First-principles data

tetragonal Al8Cu [I4/mmm], biaxial ε∥ = +2%, (001) plane | HSEsol | density of states N(E) averaged over approximately EF ± 0.2 eV: 0.295 states/eV per atom | avg. in-plane stress (+ = tension): 3.256 GPa
CrPb [P21] | r²SCAN | crystallographic density Dx: 9.548 g/cc | mean NN distance: 2.896 Å | a-axis length: 5.664 Å | b-axis length: 5.607 Å | c-axis length: 5.678 Å | lattice angle β of the conventional cell: 90.00 degrees